Simulation summary

At the rev-vdW-DF2 on r²SCAN+rVV10 geometries level, one Ar atom in Al2SiO5 in the amorphous state (at one cell's bottleneck, in a ring of 5 Al, 2 Si and 7 O atoms, centred 1.48 Å from the nearest atom of the undisturbed glass, closest contact Ar to O 2.46 Å) (remark: not checked against measurements; a learned potential made the glass; bonds of the glass change; counted from a lower form of the glass) shows an ETS − E_min for diffusion (TS: highest point of the easiest path through the glass, min: lowest-energy site) of 1.98 eV. According to ωB97M-V//ωB97X-D3(BJ), the gas-phase dissociative electron attachment e⁻ + Al(OiPr)2 → Al(OiPr) + OiPr⁻ (remark: not checked against measurements) has a thermodynamic threshold energy at 0 K of 0.85 eV. At the LDA level, wurtzite ZnO alloyed with Cd at 8.33% of the cation sites (stress-free, one quasi-random Zn44Cd4O48 cell, single domain) (remark: not checked against measurements) shows a stress-form piezoelectric constant (e33) of 1.35 C/m2, a stress-form piezoelectric constant (e31) of -0.69 C/m2, a stress-form piezoelectric constant (e15) of -0.54 C/m2 and an e31,f of -1.43 C/m2. At the optB88-vdW//rev-vdW-DF2 level, adsorbed cyclo[CH2CHCHCHCH2CHCHCH] on the Si-terminated PtSi(011) surface (axes b < a < c) (remark: the same calculation in rev-vdW-DF2 missed its lab check) shows a formation energy (reference species: CH4(g), H2(g)) of 6.73 eV. At the B3LYP-D4/C-PCM with no outer waters level, [Ga(NH3)2(H2O)4]3+ in water (octahedral, singlet) shows a harmonic wavenumber of the highest-frequency mode of 3793 cm-1. At the B2GP-PLYP-D3(BJ)//ωB97X-D3(BJ) level, the gas-phase dissociation SeCl(OMe) → SeCl + OCH3 (remark: not checked against measurements) shows a 0 K bond dissociation energy of 2.32 eV. At the RPBE//r²SCAN+rVV10 level, the reaction N(surface) + 2 H2O(g) → 2 O(surface) + NH3(g) + 1/2 H2(g) on originally bare TiN(100) in which 11.2 N per nm² were replaced by 2 O apiece (0.71 nm² cell) (remark: not checked against measurements; a rebuilt layer, which a real surface needn't reach) shows a ΔEr averaged over coverage from 0 to this value of -1.87 eV and a coverage-averaged reaction energy, 8.4 nm⁻² → this coverage of -1.67 eV. According to rev-vdW-DF2//r²SCAN+rVV10, the reaction SiMe2(NMe2)2 → C6H17N2Si* + H* (by C-H scission; SiMe2(NMe2)2 = bis(dimethylamino)dimethylsilane) on clean (001) surface of C54-type TiSi2 (1.57 nm² cell) (remark: r2SCAN+rVV10 missed its lab check on barriers; the slab has a lower form) has an activation energy from the adsorbed state of 0.86 eV and a transition-state energy relative to the separated reactants of -0.35 eV. According to PW6B95-D3(BJ)//ωB97X-D3(BJ), the gas-phase reaction between MoO2Cl2 and H2O yielding the addition product MoO(OH)2Cl2 (remark: not checked against measurements) has an activation enthalpy at 298 K relative to the separated reactants on the singlet surface of 73.9 kJ mol⁻¹. According to transition-state theory on r²SCAN+rVV10, tetrakis(dimethylamido)hafnium adsorbed on disordered RuO2 layer on Ru(0001), with 3.8 OH per nm² (a model of ruthenium's native oxide) (1.57 nm² cell, gas at 10 Pa) (remark: not checked against measurements; a structure isn't fully relaxed; includes a change of the surface's moments; includes a rearrangement of the surface; one patch of a glass that a learned potential made) has a log10 θeq of the intact molecule at 250 °C, neglecting reactions of 0.0. At the transition-state theory on HSE06-D3(BJ)//r²SCAN+rVV10 level, the reaction O-H* + HfCp(OMe)3 → O-Hf(OMe)3* + CpH (HfCp(OMe)3 = (cyclopentadienyl)trimethoxohafnium) on Cu2O(100) surface bearing 5.6 bridging OH groups per nm², representing the native oxide of copper (1.43 nm² cell, gas at 10 Pa) (remark: r2SCAN+rVV10 missed its lab check on sticking probabilities; with estimated vibrations) shows a log10 of the surface reaction rate constant relative to the adsorbed state, k in s⁻¹, T = 250 °C of 5.3. According to ωB97X-D3(BJ), gaseous CoHCpI(CO) has a permanent dipole moment of 5.24 D. At the optB88-vdW//rev-vdW-DF2 level, surface-bound COH on aluminum-terminated RuAl(100) (remark: the same calculation in rev-vdW-DF2 missed its lab check) shows a formation energy E_f with respect to gaseous CH4, H2O and H2 of 2.52 eV. According to PBEsol, monoclinic (P21/c) HfO2 with Ti on 6.25% of the cation sites (clamped to the polar phase's (111) plane at -1% biaxial strain, in its own lowest orientation, one quasi-random Hf30Ti2O64 cell) (remark: not checked against measurements; the monoclinic phase is strongly distorted) has a mean strain-clamped static permittivity, electronic plus ionic of 23.4, a strain-clamped static permittivity along the film normal, long axis at ~55° and twofold axis at ~55° to the normal, normal within its acute angle of 21.2, an ε∞ (mean) of 5.06, a smallest principal static relative permittivity, strain-clamped of 16.2, an intermediate principal low-frequency dielectric constant at constant strain, ionic plus electronic of 22.8 and a highest principal static relative permittivity at constant strain of 31.1. According to r2SCAN, BaTiO3 [P4mm] (tetragonal perovskite structure, in tension along [110], other stresses relaxed) (remark: in r2SCAN the structure is unstable, or nearly so, even before it's strained) has a separation of the barium–oxygen neighbours most extended by the load at 0% applied tensile strain of 2.813 Å, a separation of the barium–oxygen neighbours most extended by the load at 1% applied tensile strain of 2.840 Å, a separation of the barium–oxygen neighbours most extended by the load at 2.5% applied tensile strain of 2.882 Å, a separation of the barium–oxygen neighbours most extended by the load at 5% applied tensile strain of 2.951 Å, a separation of the barium–oxygen neighbours most extended by the load at 7.5% applied tensile strain of 3.020 Å and a separation of the barium–oxygen neighbours most extended by the load at 10% applied tensile strain of 3.090 Å. At the HSE06 level, Mo-site Sc in free-standing 2H-MoSe2 single layer (remark: the spin is unsure; may be a broken-symmetry spin state; such sites, shapes and spins missed their lab check) shows a net magnetic moment from spin at q = +1 of 0.0 μ_B.